{"formula": "clean Cu(100)", "case": "ordered monolayer of the thiol C11H24OS (R-SH → RS* + ½ H2, R = 11-hydroxyundecyl), grafting density 5.26 molecules/nm², 2 per simulation cell", "xc": "r2SCAN+rVV10 on rev-vdW-DF2 geometries", "remark": "not checked against measurements", "bare-substrate work function [eV]": 4.66}